Computed values

MVS run on cesium potassium cadmium arsenide (CsKCd2As2) [No. 156] finished: calculated band gap = 0.61 eV
r2SCAN+SOC run on intermetallic BaPd2Zn [No. 59] (remark: doubtful) finished: density of states within about 0.2 eV of the Fermi level = 0.388 states/eV per atom
DFT-HSE06 run on NaSrRhF6 [P312], +0.8% biaxial strain in the (0001) plane finished: strain normal to the (0001) plane = -1.101 %
DFT-r2SCAN run on Ru4Cu3Ag2 [Imm2], at 4 GPa finished: longest distance from Ag to its first shell of neighbours = 2.818 Å, change in volume = -1.874 %